First-principles data

Task: estimate the DFT-LDA result for Cl6NbRb (space group R-3, No. 148) (remark: doubtful).
Answer: average electron effective mass 1.20 m_0

Task: estimate the PET-OMat-S (machine-learned potential) result for PbSe2Sn(11-20) (space group R-3m, No. 166) (4.3 Å thick).
Answer: surface energy 0.2 J/m²

Task: estimate the PET-OMat-S+D3(BJ) (machine-learned potential) result for La-site Ba in a sheet of FI2La (sublattice concentration 1/9).
Answer: ΔE_sub 1.1 eV

Q: What does DFT (PBEsol) give for CoPt3Cu4 (space group C2) (remark: doubtful: it relaxed to a cell whose proportions differ from the given one's by over 8%)?
A: The magnetic moment is 0.3 Bohr magnetons per atom.

Q: What does AM05 give for neutral B at an interstitial site in IrNZr3 (space group Cmcm, No. 63) (relative to the pure elements, supercell of 30 atoms) (remark: doubtful: it includes the strain energy of another functional's geometry)?
A: The E_form is -0.1 eV.

Q: What does DFT (PBEsol) give for a neutral Pd vacancy (site 1 of 5) in Pd12PtSn3 (space group P4/mmm, No. 123) (relative to the pure elements, supercell of 32 atoms)?
A: The E_form is 1.5 eV.

Task: estimate the r2SCAN+D3(BJ) result for a 2D form of InSiTe3 (space group P-31m, No. 162) (2 monolayers).
Answer: E_vac − E_VBM 5.4 eV

Task: estimate the r2SCAN meta-GGA result for AgZn2Zr3 (space group P4/mmm, No. 123).
Answer: density of states N(E) averaged over approximately EF ± 0.4 eV 0.809 states/eV per atom

Task: estimate the HSEsol result for BaSr3Zn2(110) (space group C2/m, No. 12) (8.6 Å thick).
Answer: calculated electronic band gap 0.0 eV

Q: What does MGGAC give for CaPZr(100) (space group P4/nmm, No. 129) (14.4 Å thick)?
A: The work function Φ is 3.6 eV.

Q: What does PET-MAD-S 1.6 (machine-learned potential) give for C2ScTa (space group Pmmn, No. 59)?
A: The formation energy from the elements is -0.8 eV/atom.

Task: estimate the PET-OMat-S (machine-learned potential) result for Ni4Pd (space group I4/mmm, No. 139) (remark: without LO-TO splitting).
Answer: ω_max(Γ) 271 cm^-1

Q: What does HSE06+D3(BJ) give for a neutral O vacancy in BrCl2OTa (space group C2/m, No. 12) (relative to the pure elements, supercell of 30 atoms) (remark: doubtful: it includes the strain energy of another functional's geometry)?
A: The E_form is 6.3 eV.

Task: estimate the r2SCAN+rVV10 result for As-site Si in AsBaSb (space group P3m1, No. 156) (sublattice concentration 1/9).
Answer: density of states N(E) averaged over approximately EF ± 0.4 eV 0.340 states/eV per atom

Q: What does r2SCAN meta-GGA give for the (11-20) surface of Mg4RhPd2Au (space group R-3m) (11.1 Å film)?
A: The density of states N(E) averaged over approximately EF ± 0.2 eV is 0.352 states/eV per atom.

Task: estimate the r2SCAN meta-GGA result for AuMnO3(100) (space group P21/m, No. 11) (8.9 Å thick) (remark: not the ground state).
Answer: surface energy 1.2 J/m²

Q: What does DFT (PBEsol) give for LaAu3Ge (space group P1)?
A: The cell parameter a is 4.884 Å, the length of lattice vector b is 4.905 Å and the unit-cell parameter c is 5.321 Å.

Q: What does DFT-LDA give for a neutral Ga vacancy (site 2 of 2) in GaBP2 (space group P3m1) (32-atom cell, from the pure elements) (remark: doubtful: it includes the strain energy of another functional's geometry)?
A: The E_form is 1.7 eV.

Q: What does r2SCAN+D4 give for N-site O in AsGaInN (space group Pmc21, No. 26) (sublattice concentration 1/8)?
A: The ΔE_sub is -2.0 eV.

Task: estimate the r2SCAN meta-GGA result for a neutral As vacancy (site 3 of 5) in As5Ga4In (space group Cm, No. 8) (relative to the pure elements, supercell of 30 atoms) (remark: doubtful).
Answer: E_form 3.5 eV

Q: What does r2SCAN meta-GGA give for the (010) surface of MgLa2Co2 (space group Immm) (11.4 Å film)?
A: The mean nearest-neighbor separation is 2.499 Å, the distance between the top and bottom atomic planes of the slab is 9.416 Å and the separation of the closest pair of atoms is 2.190 Å.

Q: What does DFT (PBEsol) give for Mg-site Na in GaMg2N4Sb (space group Pmn21, No. 31) (sublattice concentration 1/8)?
A: The calculated widest DOS gap near the Fermi level EF is 1.081 eV and the calculated HOMO-LUMO energy gap ΔEHL is 0.019 eV.

Task: estimate the N12 result for Cu5Ni6Ta (space group P2/m, No. 10).
Answer: density of states N(E) averaged over approximately EF ± 0.4 eV 0.575 states/eV per atom

Task: estimate the HSE06 hybrid DFT result for neutral In on the Ga site (site 4 of 4) in AlGa4In3Sb8 (space group Pm, No. 6) (relative to the pure elements, supercell of 32 atoms) (remark: doubtful: it includes the strain energy of another functional's geometry).
Answer: E_form 0.1 eV